DFT results

We ran HSE on Al3Cu3SeS5 in P31m, trigonal (keeping the Sc3Cu3SeS5 lattice) and found that its conduction-band effective mass is 0.37 m_0. We ran r²SCAN on Rb3K2AgSb2 in R-3m, rhombohedral and found that its conduction-band effective mass is 0.20 m_0.